Compound; Symmetry; Case; Theory; Remark; Result
wurtzite Al0.75Sc0.25N with Zn on 6.25% of the cation sites and compensating vacancies on 2.08% of the N sites; -; fully relaxed, one Al33Sc12Zn3N47 SQS, uniform switching through the layered hexagonal (P6_3/mmc) structure; HSE06 on r2SCAN+rVV10 geometries; -; computed band gap (at the transition state) 1.64 eV
4H-SiC; P63mc; O on C's site next to a vacancy of C, in the lowest form on its migration path; HSE06 hybrid DFT; "a rival form or path lies close; not checked against measurements"; "lowest principal value of the elastic dipole (positive if it expands the crystal) (charge 0) -23.5 eV; middle principal value of the elastic dipole (positive if it expands the crystal) (charge 0) 3.4 eV; highest principal value of the elastic dipole (positive if it expands the crystal) (charge 0) 12.4 eV"
amorphous mixed oxide of indium, gallium and zinc in the atomic proportions 3:1:1; -; "O atom (bonded to 2 In, 1 Ga and 1 Zn; 3.92 Å from the defect) at an O vacancy holding one H (charge -1; as H on metal; the missing O was bonded to 3 In; nearest metals In at 1.8 Å, In at 1.9 Å, In at 2.1 Å, Ga at 3.5 Å and In at 3.7 Å)"; r2SCAN meta-GGA; "such values missed their lab check; a learned potential made the glass; it may ionize in a larger cell; metals trap two of the electrons, and in HSE06 such forms are almost never as stable as charge +1; the sign means little, as η is near 1"; "quadrupole coupling C_Q of ¹⁷O -1.79 MHz; field-gradient asymmetry η 0.98"
reactant complex of the gas-phase reaction Al(CH3CH(CH3)O)(CH3)2 + Si(OCH3)(OSiH3)3 → Al(OSi(OSiH3)3)(CH3CH(CH3)O)(CH3) + C2H6; -; "singlet; second reactant: a molecular model of a methoxy group; surface modeled: silica"; PW6B95-D3(BJ)//ωB97X-D3(BJ); not checked against measurements; enthalpy at 298 K relative to the separated reactants -108.0 kJ/mol
TiBr3* -> TiBr2* + Br* on γ-TiAl(110) with Al termination; -; -; optB88-vdW//rev-vdW-DF2; this method puts whole depositions too far uphill; reaction energy (each species adsorbed separately) 0.25 eV
the aqueous equilibrium [Ga(C3H4N2)(H2O)5]³⁺ ⇌ [Ga(C3H4N2)(OH)(H2O)4]²⁺ + H⁺; -; ligand, in any protonation state: imidazole; ωB97M-V/SMD//B3LYP-D4 with 12 explicit outer waters; "this method missed its lab check; the method's mean absolute error on like measurements is 1.6 log units"; "pKa at 25 °C 2.1; standard Gibbs energy of reaction at 25 °C 12.2 kJ/mol"
N at the coincidence interface of Mo(110) with N-terminated wurtzite AlN(000-1); -; one solute atom per 0.84 nm², matched at 6:5 surface cells, rotated by 19.5°, AlN strained by 1.4% and -0.6%; r2SCAN meta-GGA; "not checked against measurements; an idealized interface, with no sites tried inside the AlN"; segregation energy from an interstitial site in bulk Mo (negative if bound) (most stable site) -1.62 eV
Si; Fd-3m, #227; ordered alloy formed by replacing 1 out of every 16 Si atoms with Ge, F-43m Si15Ge cell, zero net charge, [111] tensile loading, transverse and shear stresses relaxed; DFT (PBEsol); -; "true tensile stress (at 15% tensile strain) 19.2 GPa; true tensile stress (at 17.5% tensile strain) 19.8 GPa; true tensile stress (at 20% tensile strain) 19.8 GPa; true tensile stress (at 22.5% tensile strain) 19.3 GPa"